Calculations on a neutral S-site vacancy (V_S) (site 2 of 8) in MoS₈WZr₂ [Pm, monoclinic] (24-atom cell, from the pure elements) with HSE06+D3(BJ) (remark: doubtful: it includes the strain energy of another functional's geometry) yield a ΔEf of 3.0 eV.

Calculations on BrCa₂FeO₃ [P4/nmm, tetragonal] with BEEF-vdW (remark: not the ground state) yield a magnetic moment per atom of 0.6 μB/atom.

Calculations on Cu₂HgS₂Se₂Sn [Fmm2, orthorhombic] with HSE06 yield a formation enthalpy of -0.4 eV atom⁻¹.

With optB88-vdW, we obtain for AgBi₂Pt [P3̄m1, trigonal] an average DOS within approximately ±0.2 eV of the Fermi level of 0.365 states/eV per atom and a mean Fermi velocity ⟨vF⟩ of 7.335 10⁵ m/s.

Calculations on Ge₂HfRu₃SiZr₂ [Amm2, orthorhombic] with PBEsol yield an average DOS within approximately ±0.4 eV of the Fermi level of 0.473 states/eV per atom.

With r2SCAN, we obtain for a (112̄0) thin film of CrFrSe₂ (about 8 Å thick (on the ordered crystal's own axes), with Cs for the outermost Fr) a VBM depth below vacuum of 3.2 eV.

Calculations on Mn₄Nb₅Ru [P4/mmm, tetragonal] with r2SCAN yield a lowest zone-centre optic mode frequency (negative when imaginary) of 58.50 cm-1.

Calculations on substitutional Fe on the Mn site (Fe_Mn) in CrMnPd₆ [P4/mmm, tetragonal] (1 in 4) with r2SCAN yield an average DOS within approximately ±0.4 eV of the Fermi level of 1.055 states/eV per atom, a spin polarisation in the vicinity of the Fermi level of 18.87 %, a net magnetic moment of the simulation cell (spin only) of 32.45 Bohr magnetons and a max. atomic spin moment ms of 4.303 Bohr magnetons.

Calculations on a neutral B interstitial in Sr2Zn4AlGe3 [P-4m2] (30-atom cell) with r2SCAN yield an average DOS within approximately ±0.4 eV of the Fermi level of 0.213 states/eV per atom.

Calculations on the (110) surface plane of MgRu₂Sc₃ [P4/mmm, tetragonal] (9.1 Å film) with LDA (remark: doubtful: it includes the strain energy of another functional's geometry) yield a γ_surf of 1.8 J m-2.

Calculations on a neutral Cd vacancy (site 2 of 3) in Mg2Cd4S3Se3 [P2/m] (24-atom cell, from the pure elements) with mBEEF (remark: doubtful: it includes the strain energy of another functional's geometry) yield a ΔEf of 2.9 eV.

Calculations on the (112̄0) surface plane of Hf₂NZn [R3̄m, rhombohedral] (8.0 Å film) with r2SCAN+SOC yield a work function φ of 3.3 eV.

With AM05, we obtain for As₃GeHg₂PSn [P1, triclinic] (remark: doubtful: it includes the strain energy of another functional's geometry) a formation enthalpy of -0.1 eV atom⁻¹.

Calculations on Ba₆IrO₂ [C2/m, monoclinic] with PBEsol yield an average volume per atom of 42 Å³/atom.

Calculations on a neutral Rh-site vacancy (V_Rh) in La₄Rh₃ [I4̄3d, cubic] (28-atom cell) with HSE06 (remark: doubtful: the average over energy may be far from the value at the Fermi level itself, and can even change the other way) yield an average DOS within approximately ±0.4 eV of the Fermi level of 0.492 states/eV per atom.

Calculations on HfO₄Sn [P2/c, monoclinic] with HSE06 yield a unit-cell edge length a of 4.825 angstrom, a lattice constant b of 5.736 angstrom, a c of 5.233 angstrom, a volumetric mass density of 8.286 g cm⁻³, a mean nearest-neighbour (NN) spacing of 2.040 angstrom and a conventional-cell β of 91.13 °.

With HSE06, we obtain for a neutral Pt vacancy in a sheet of MnPt2Se6 (27-atom cell, from the pure elements) (remark: doubtful: it includes the strain energy of another functional's geometry) a ΔEf of 3.6 eV.

Calculations on the (110) surface of ScZrP2 [P4/mmm] (7.9 Å film) with PET-OMAD-S (machine-learned potential) yield a γ_surf of 0.9 J m-2.

Calculations on substitutional Ag on the Pt site (Ag_Pt) in PdPtSn [P6̄2m, hexagonal] (1 in 9) with r2SCAN+rVV10 yield an average DOS within approximately ±0.4 eV of the Fermi level of 0.234 states/eV per atom.

Calculations on AlCa₂GaLa₂S₈ [Pm, monoclinic] with PBEsol yield an average volume per atom of 23 Å³/atom.

With MN15, we obtain for substitutional N on the O site (N_O) in BaIO₆Tl [P312, trigonal] (1 in 18) a calculated largest energy gap near the Fermi level of 4.423 eV, a calculated HOMO-LUMO energy gap ΔEHL of 4.423 eV, a net magnetic moment of the simulation cell (spin only) of 1 Bohr magnetons and a max. atomic spin moment ms of 0.630 Bohr magnetons.

Calculations on ordered MnAl₁.₅Ga₁.₅ [C222, orthorhombic] with optB86b-vdW (remark: doubtful: it includes the strain energy of another functional's geometry) yield a formation enthalpy of -0.1 eV atom⁻¹.

Calculations on a neutral interstitial B atom (Bᵢ) in As₂CaCu₆ [P4/mmm, tetragonal] (36-atom cell, from the pure elements) with PBEsol yield a ΔEf of 1.6 eV.

Calculations on substitutional vanadium on the Ti site in a sheet of Cl₂Ti (1 in 12) with PBEsol yield a calculated largest energy gap near the Fermi level of 0.721 eV and a calculated HOMO-LUMO energy gap ΔEHL of 0.000 eV.

Calculations on AuNbTi [P4/nmm, tetragonal] with rMS-RPBEl (remark: doubtful: it includes the strain energy of another functional's geometry) yield a formation enthalpy of -0.4 eV atom⁻¹.

With PBEsol, we obtain for substitutional W on the Nb site (W_Nb) in C₂N₂NbZr₃ [R3̄m, rhombohedral] (1 in 4) an energy of substitution of 1.3 eV.

Calculations on Ta substituting for Sc in ScPdSi [P31m] (1 in 9) with HSE03 yield an average DOS within approximately ±0.4 eV of the Fermi level of 0.409 states/eV per atom.

With r2SCAN+rVV10, we obtain for substitutional Ni on the Au site (Ni_Au) in AuCrPt₆ [P4/mmm, tetragonal] (1 in 4) an average DOS within approximately ±0.4 eV of the Fermi level of 1.023 states/eV per atom, a spin polarisation in the vicinity of the Fermi level of 24.11 %, a net magnetic moment of the simulation cell (spin only) of 12.42 Bohr magnetons and a max. atomic spin moment ms of 2.917 Bohr magnetons.

Calculations on AgCl₆CsRu [P312, trigonal] with PET-OMat-S (machine-learned potential) yield a formation enthalpy of -1.0 eV atom⁻¹.

With rVV10, we obtain for substitutional Nb on the Cr site (Nb_Cr) in CrF₂O₂ [P2₁/c, monoclinic] (1 in 8) (remark: doubtful: this method may have relaxed the cell to another structure than the given one) an energy of substitution of -1.0 eV.

Calculations on substitutional Te on the S site (Te_S) in HNaS [R3m, rhombohedral] (1 in 12) with r2SCAN yield a calculated largest energy gap near the Fermi level of 3.511 eV and a calculated HOMO-LUMO energy gap ΔEHL of 3.511 eV.

Calculations on the (010) surface plane of In₅Pd₆Zn [C2/m, monoclinic] (13.7 Å film) with r2SCAN+SOC yield a work function φ of 4.5 eV.